Simulation summary

With rev-vdW-DF2, we obtain for the elementary step chain-C6* → 2 CCC* on Al3Ti(110) (Al termination) (chain-C6: a chain of bare carbon atoms) (remark: the surface itself rearranges) a C–C separation in the transition state of the bond undergoing scission of 1.97 Å, a rigid-slab imaginary frequency at the first-order saddle point, given as a positive number of 353 cm-1, a total net Bader charge of the adsorbed species in the TS geometry of -5.49 e and a change in forward activation energy on including zero-point energy of -0.02 eV.
With rev-vdW-DF2, we obtain for the surface reaction CF3C(O)2CHC(CF3)O_ads → CHC(CF3)O_ads + CF3C(O)O_ads over Ir(111) a C–C separation in the transition state of the bond undergoing scission of 1.98 Å, a rigid-slab imaginary frequency at the first-order saddle point, given as a positive number of 390 cm-1, a total net Bader charge of the adsorbed species in the TS geometry of -1.15 e and a change in forward activation energy on including zero-point energy of -0.04 eV.
Calculations on CCHC* decomposition to CHC* and C* over Si/Ti-terminated TiSi2(131) (C54 phase, a < b < c) with rev-vdW-DF2 (remark: the barrier may be too low, as DFT didn't follow the whole path) yield a C–C separation in the transition state of the bond undergoing scission of 2.12 Å, a rigid-slab imaginary frequency at the first-order saddle point, given as a positive number of 296 cm-1, a total net Bader charge of the adsorbed species in the TS geometry of -3.59 e and a change in forward activation energy on including zero-point energy of -0.09 eV.
Calculations on the reaction cyclo[C(C)CCC(C)CHCH]* → CCCHCHC(C)CC* on Ru(10-15) with rev-vdW-DF2 yield a C–C separation in the transition state of the bond undergoing scission of 1.91 Å, a rigid-slab imaginary frequency at the first-order saddle point, given as a positive number of 340 cm-1, a total net Bader charge of the adsorbed species in the TS geometry of -1.76 e and a change in forward activation energy on including zero-point energy of -0.04 eV.